Calculated properties

| Compound | Space group | Case | Functional | Remark | Result |
|---|---|---|---|---|---|
| Ag₂Ni | Immm | at the lattice parameters of NiCu₂ | DFT-PBEsol | - | computed band gap 0.00 eV |
| In₂KCl₃ | Immm | - | DFT-r2SCAN | without LO-TO splitting | highest zone-center phonon frequency 143 cm⁻¹ |
| Ni₆FeMn | Cmmm | -1.5% isotropic strain within the (001) plane | MEAM (force field) | - | volume 11.1 Å³ per atom |
| AlGaN₂ | P3m1 | (0001) plane strained biaxially by -2.4%, remaining dimensions unchanged | HSE06@PBE | - | computed band gap 4.28 eV |
| ZnMgO₂ | Pm | - | DFT-PBE | - | lattice constant a 5.567 Å; lattice constant b 3.298 Å; lattice constant c 11.18 Å; density 3.939 g/cm³; mean distance to the nearest neighbour 1.970 Å; β of the conventional cell 90.02 ° |
| MnTiSr₂O₆ | Fm3̄m | - | PBE+U | - | net magnetic moment 0.00 μB per atom |
| HfGe | Fm3̄m | - | DFT-PBE | - | volume 20.1 Å³ per atom |
| Mo₆BC₃ | Amm2 | - | DFT-PBEsol | - | density of states within about 0.2 eV of the Fermi level 0.563 states/eV per atom |